Calculated properties

With HSE06, we obtain for CsYTe3O8 (R-3) a formation energy from the elements of -1.71 eV/atom.